Compound & Space group & System & Functional & Remark & Result \\
\hline
Hf$_{2}$Au & I4/mmm, No. 139 & - & r²SCAN & - & density of states within about 0.2 eV of the Fermi energy 0.313 states/eV per atom; mean magnitude of the group velocity on the Fermi surface 5.499 10⁵ m/s \\
YNiC$_{2}$ & Amm2, No. 38 & - & PBE & - & density of states within about 0.2 eV of the Fermi energy 0.321 states/eV per atom; mean magnitude of the group velocity on the Fermi surface 3.546 10⁵ m/s \\
Sc$_{2}$AlN$_{3}$ & P3m1, No. 156 & - & AM05 & doubtful & hole effective mass (harmonic mean over directions) 2.641 m0 \\
KSnP & P6$_{3}$mc, No. 186 & on the lattice of KSnAs & GW (G0W0 from PBE) & - & theoretical lowest direct band-gap energy E$_{dir}$ 0.950 eV \\